We ran r²SCAN on MgAg2GeO4 (I-4) (remark: doubtful: the cell is unstable against strain in DFT) and found that its shear modulus (Hill average) is 11.52 GPa, its Young's modulus (Hill average) is 33.33 GPa, its elastic constant C11 is 123.7 GPa, its elastic constant C12 is 112.0 GPa, its elastic constant C13 is 92.72 GPa and its elastic constant C33 is 108.6 GPa.
We ran PET-OMat-S (machine-learned potential) on Mo2W3Nb (#123) and found that its shear modulus (Hill average) is 114.6 GPa, its Young's modulus (Hill average) is 299.6 GPa, its elastic constant C11 is 444.9 GPa, its elastic constant C12 is 169.2 GPa, its elastic constant C13 is 165.9 GPa and its elastic constant C33 is 440.3 GPa.
When BiAlPt2Hf2 (#122) is calculated with PET-MAD-S 1.6 (machine-learned potential), the shear modulus (Hill average) is 48.15 GPa, the Young's modulus (Hill average) is 128.6 GPa, the elastic constant C11 is 187.9 GPa, the elastic constant C12 is 102.7 GPa, the elastic constant C13 is 98.64 GPa and the elastic constant C33 is 194.8 GPa.
We ran PET-OMat-S (machine-learned potential) on NiZn13 (C2/m) and found that its shear modulus (Hill average) is 25.94 GPa, its Young's modulus (Hill average) is 70.24 GPa, its Poisson's ratio (Hill average) is 0.354, its longitudinal speed of sound in a polycrystal is 3.942 km/s, its transverse speed of sound in a polycrystal is 1.875 km/s and its elastic Debye temperature is 256.9 K.
When Rb2IrO2F4 (C2/m) is calculated with SevenNet-0 (machine-learned potential), the shear modulus (Hill average) is 9.11 GPa, the Young's modulus (Hill average) is 24.21 GPa, the Poisson's ratio (Hill average) is 0.328, the longitudinal speed of sound in a polycrystal is 2.671 km/s, the transverse speed of sound in a polycrystal is 1.350 km/s and the elastic Debye temperature is 173.9 K.
We ran PET-OMAD-S (machine-learned potential) on ordered Hf0.75Zr0.25SeH2 (#160) and found that its shear modulus (Hill average) is 94.80 GPa, its Young's modulus (Hill average) is 228.7 GPa, its elastic constant C11 is 273.5 GPa, its elastic constant C12 is 66.05 GPa, its elastic constant C13 is 52.62 GPa and its elastic constant C33 is 278.7 GPa.
We ran PET-OMat-S (machine-learned potential) on ordered BaMg2Sb0.5As0.5Bi (#8) and found that its shear modulus (Hill average) is 22.07 GPa, its Young's modulus (Hill average) is 55.11 GPa, its highest zone-centre vibration of the computed cell is 253.2 cm⁻¹, its energy of mixing from BaMg2SbBi and BaMg2AsBi in the P3m1 structure is 2.776 meV/atom, its Poisson's ratio (Hill average) is 0.248 and its longitudinal speed of sound in a polycrystal is 3.627 km/s.
When In2CuPd8 (#12) is calculated with SevenNet-l3i5 (machine-learned potential), the shear modulus (Hill average) is 29.69 GPa, the Young's modulus (Hill average) is 82.74 GPa, the Poisson's ratio (Hill average) is 0.394, the longitudinal speed of sound in a polycrystal is 3.973 km/s, the transverse speed of sound in a polycrystal is 1.665 km/s and the elastic Debye temperature is 221.9 K.
We ran PET-OMAD-S (machine-learned potential) on Nb2Rh2InSb (I-42d) and found that its shear modulus (Hill average) is 65.98 GPa, its Young's modulus (Hill average) is 173.2 GPa, its elastic constant C11 is 242.3 GPa, its elastic constant C12 is 112.5 GPa, its elastic constant C13 is 109.0 GPa and its elastic constant C33 is 241.2 GPa.
We ran MACE-MPA-0 (machine-learned potential) on V3Se3S (#8) (remark: doubtful: it relaxed to a cell whose proportions differ from the given one's by over 8%) and found that its shear modulus (Hill average) is 49.21 GPa, its Young's modulus (Hill average) is 117.7 GPa, its highest zone-centre vibration of the computed cell is 334.2 cm⁻¹, its energy of mixing from V3Se4 and V3S4 in the C2/m structure is -2.147 meV/atom, its Poisson's ratio (Hill average) is 0.195 and its longitudinal speed of sound in a polycrystal is 4.787 km/s.
When NbCa2N3 (#15) is calculated with SevenNet-0 (machine-learned potential), the shear modulus (Hill average) is 41.49 GPa, the Young's modulus (Hill average) is 111.0 GPa, the Poisson's ratio (Hill average) is 0.337, the longitudinal speed of sound in a polycrystal is 6.685 km/s, the transverse speed of sound in a polycrystal is 3.314 km/s and the elastic Debye temperature is 441.7 K.
When SnYSbO6 (#162) is calculated with SevenNet-0 (machine-learned potential), the shear modulus (Hill average) is 51.28 GPa, the Young's modulus (Hill average) is 133.8 GPa, the elastic constant C11 is 232.3 GPa, the elastic constant C12 is 113.8 GPa, the elastic constant C13 is 74.23 GPa and the elastic constant C33 is 119.0 GPa.
We ran PET-OMAD-S+D3(BJ) (machine-learned potential) on ordered In0.8Ga0.2N (#44) and found that its shear modulus (Hill average) is 55.99 GPa, its Young's modulus (Hill average) is 148.8 GPa, its Poisson's ratio (Hill average) is 0.329, its Vickers hardness (empirical estimate) is 8.455 GPa, its longitudinal speed of sound in a polycrystal is 5.628 km/s and its transverse speed of sound in a polycrystal is 2.842 km/s.
We ran PBEsol on Ca2HgO3 (Immm) and found that its shear modulus (Hill average) is 31.80 GPa, its Young's modulus (Hill average) is 87.55 GPa, its Poisson's ratio (Hill average) is 0.377, its longitudinal speed of sound in a polycrystal is 4.918 km/s, its transverse speed of sound in a polycrystal is 2.189 km/s and its elastic Debye temperature is 307.2 K.
When Mo6WTa5 (#71) is calculated with PET-OMat-S (machine-learned potential), the shear modulus (Hill average) is 72.74 GPa, the Young's modulus (Hill average) is 197.5 GPa, the Poisson's ratio (Hill average) is 0.358, the longitudinal speed of sound in a polycrystal is 4.879 km/s, the transverse speed of sound in a polycrystal is 2.296 km/s and the elastic Debye temperature is 301.0 K.
When Al4Nb (#8) is calculated with SevenNet-l3i5 (machine-learned potential), the shear modulus (Hill average) is 26.70 GPa, the Young's modulus (Hill average) is 73.10 GPa, the highest zone-centre vibration of the computed cell is 355.8 cm⁻¹, the Poisson's ratio (Hill average) is 0.369, the longitudinal speed of sound in a polycrystal is 5.720 km/s and the transverse speed of sound in a polycrystal is 2.607 km/s.
When GaPt3Sc4 (#166) is calculated with PET-OMat-S (machine-learned potential), the shear modulus (Hill average) is 29.98 GPa, the Young's modulus (Hill average) is 83.02 GPa, the elastic constant C11 is 175.8 GPa, the elastic constant C12 is 99.25 GPa, the elastic constant C13 is 85.56 GPa and the elastic constant C33 is 185.3 GPa.
When Ni7Ge (P-6m2) is calculated with PET-OMat-S (machine-learned potential), the shear modulus (Hill average) is 64.14 GPa, the Young's modulus (Hill average) is 173.0 GPa, the elastic constant C11 is 289.8 GPa, the elastic constant C12 is 158.1 GPa, the elastic constant C13 is 122.1 GPa and the elastic constant C33 is 329.8 GPa.
When CaMgNbN3 (C2) is calculated with SevenNet-0 (machine-learned potential) (remark: doubtful: the cell is unstable against strain in DFT), the shear modulus (Hill average) is 46.44 GPa, the Young's modulus (Hill average) is 124.5 GPa, the Poisson's ratio (Hill average) is 0.340, the longitudinal speed of sound in a polycrystal is 7.047 km/s, the transverse speed of sound in a polycrystal is 3.470 km/s and the elastic Debye temperature is 477.9 K.
We ran PET-OMat-S (machine-learned potential) on ordered In0.4Ga0.6As0.6Sb0.4 (#8) and found that its shear modulus (Hill average) is 27.28 GPa, its Young's modulus (Hill average) is 68.76 GPa, its Poisson's ratio (Hill average) is 0.260, its Vickers hardness (empirical estimate) is 4.119 GPa, its longitudinal speed of sound in a polycrystal is 3.990 km/s and its transverse speed of sound in a polycrystal is 2.272 km/s.
We ran PET-OMat-S+D3(BJ) (machine-learned potential) on ordered Mg0.25Cd0.75TiN2 (#1) and found that its shear modulus (Hill average) is 46.50 GPa, its Young's modulus (Hill average) is 125.9 GPa, its highest zone-centre vibration of the computed cell is 783.0 cm⁻¹, its Poisson's ratio (Hill average) is 0.353, its longitudinal speed of sound in a polycrystal is 6.335 km/s and its transverse speed of sound in a polycrystal is 3.015 km/s.
We ran PET-OMAD-S (machine-learned potential) on Zn2Sr4N2AsP (#6) and found that its shear modulus (Hill average) is 33.20 GPa, its Young's modulus (Hill average) is 82.88 GPa, its highest zone-centre vibration of the computed cell is 588.9 cm⁻¹, its energy of mixing from Sr2ZnNAs and Sr2ZnNP in the P21/m structure is 1.644 meV/atom, its Poisson's ratio (Hill average) is 0.248 and its longitudinal speed of sound in a polycrystal is 4.575 km/s.
We ran SevenNet-l3i5 (machine-learned potential) on Hf3CdMg2N6 (#157) and found that its shear modulus (Hill average) is 54.70 GPa, its Young's modulus (Hill average) is 147.8 GPa, its highest zone-centre vibration of the computed cell is 638.7 cm⁻¹, its energy of mixing from MgHfN2 and CdHfN2 in the P3m1 structure is 6.919 meV/atom, its Poisson's ratio (Hill average) is 0.351 and its longitudinal speed of sound in a polycrystal is 5.357 km/s.
When ordered Mg0.5Cd0.25Zn0.25S (#8) is calculated with PET-OMAD-S (machine-learned potential), the shear modulus (Hill average) is 19.20 GPa, the Young's modulus (Hill average) is 52.10 GPa, the Poisson's ratio (Hill average) is 0.357, the longitudinal speed of sound in a polycrystal is 5.097 km/s, the transverse speed of sound in a polycrystal is 2.407 km/s and the elastic Debye temperature is 286.9 K.